First-principles data

Crystal; Symmetry; Case; Theory; Remark; Smallest-magnitude principal component of the carbon-13 HFC tensor [MHz]; ¹³C hyperfine principal value A_2 (intermediate in magnitude) [MHz]; Largest-magnitude principal value of the ¹³C hyperfine tensor [MHz]; Core contribution to A_iso(¹³C) [MHz]
4H-SiC; -; B–F defect pair (B_Si–F_i), 4H polytype, charge -1, spin 1/2, on the quasi-cubic site of Si, about C1 symmetry, nucleus: C with 4 Si at 1.83 to 1.90 Å, 2.57 Å from the atom with the most spin; hybrid DFT (HSE06); this charge is never the stable one; 30.3; 30.4; 40.4; -2.34
C; Fd-3m; Be on C's site next to Sn on C's site, charge +1, spin 1/2, about Cs symmetry, nucleus: C with 4 C at 1.50 to 1.55 Å, 1.5 Å from the atom with the most spin, mean of 2 alike; hybrid DFT (HSE06); -; -5.07; -8.48; -9.15; -0.27